MACE-MPA-0 (machine-learned potential) gives the (11$\bar{2}$0) face of Rh-Co compound RhCo (R$\bar{3}$m, No. 166) (5.2 Å thin film) a γ$_{surf}$ of 2.24 J m-2.
GGA-PBE predicts that a neutral Li interstitial defect (Li$_{i}$) in Hf$_{3}$ZrO$_{8}$ (hafnium zirconium oxide) (I$\bar{4}$2m, No. 121) (pure-element reservoirs, 24-atom supercell) (remark: doubtful) has a ΔE$_{f}$ of 1.91 eV.
PBE+D3(BJ) gives a Zn-for-Ga substitution (ZnGa) (site 2 of 4) in Ga$_{4}$Se$_{3}$S (P3m1, No. 156) (doped with 6.25% zinc and biaxially strained by +2% in the (0001) plane) a length of lattice vector a of 3.812 Å, a c of 15.29 Å, a ⟨d$_{NN}$⟩ (dopant site, 4-fold coordination) of 2.399 Å and a relative change in mean atomic volume of -1.647 %.
LDA predicts that a sheet of NbWS3Se (Cm) (2 layers) (remark: doubtful) has a WF of 5.92 eV.